First-principles data

- C6 N4 (P21/c, No. 14), under an applied pressure of 0.5 GPa: rVV10 (remark: without LO-TO splitting) maximum zone-center phonon frequency (no LO-TO splitting) 2256 cm⁻¹
- As2 B4 P3 Sb1 (R3m, No. 160), under an applied pressure of 6 GPa: HSE06 hybrid DFT density of states N(E) averaged over approximately EF ± 0.2 eV 0.085 states/eV per atom
- Ti2Sn2O7 (C2/m): GGA-PBEsol isotropic aggregate VS 2.941 km s⁻¹, θD from elastic constants 402.8 K
- Al1 Ga1 Ta1 Ti1 (Pmmm, No. 47): TPSS volume per atom 15.9 Å3/atom
- Al2 Pd1 (Fm-3m, No. 225), +6.75% [110]/[001] shear strain: r2SCAN meta-GGA density of states N(E) averaged over approximately EF ± 0.2 eV 0.367 states/eV per atom, average vF 10.83 10⁵ m/s, elastic strain energy 9.557 meV atom⁻¹, σ_shear 2.811 GPa
- Fe5 W3 (P4/mmm, No. 123), under an applied pressure of 1.5 GPa: WC density of states N(E) averaged over approximately EF ± 0.2 eV 0.785 states/eV per atom, DOS spin polarization near EF 6.66 %, maximum spin magnetic moment on a single atom 2.011 μB
- LaNi4In (F-43m): GGA-PBEsol B0 137 GPa
- Mg2CdZnSe3S (Amm2): r2SCAN+D3(BJ)-ATM average ε∞ 5.035, static refractive index n(0) averaged over directions 2.244